DFT results

Task: estimate the r²SCAN result for cubic AlMnNb6 in Pm-3, No. 200.
Answer: average DOS within approximately ±0.4 eV of the Fermi level 0.682 states/eV per atom

Task: estimate the HISS result for neutral antisite silver on the sulfur sublattice (next to 1 Ag and 3 Cr) in rhombohedral TaCr3Ag2S8 in R-3m, No. 166 (cell size N_atoms = 28).
Answer: net μ_spin per cell 17 μ_B and maximum local spin moment 2.975 μ_B

Task: estimate the HSE12 result for the (100) surface plane of tetragonal Au4Pd3Y in I4/mmm, No. 139 (6.1 Å thin film) (remark: doubtful: it includes the strain energy of another functional's geometry).
Answer: surface formation energy 1.16 J/m^2

Task: estimate the r2SCAN+D3(BJ) result for Ta2WTeS5 in Cm.
Answer: mean atomic volume 20.8 Å^3/atom

Task: estimate the r²SCAN result for monoclinic Sc10Sb3As5Se2 in Pm, No. 6.
Answer: heat of formation -1.52 eV/atom

Q: What does HSE06 give for the (11-20) surface plane of trigonal ordered K0.5Na0.5CdSb in P-3m1, No. 164 (7.2 Å thin film)?
A: The calculated smallest valence-to-conduction band gap at the same k-point is 0.567 eV.

Task: estimate the r²SCAN result for a substitutional mercury impurity at the silver site (site 2 of 2) in monoclinic AgPtO2 in P2/m, No. 10 (on 1 of 6 sublattice sites).
Answer: substitution energy 0.71 eV

Q: What does HSE12s give for hexagonal Al5W in P6322, No. 182?
A: The average DOS within approximately ±0.4 eV of the Fermi level is 0.166 states/eV per atom.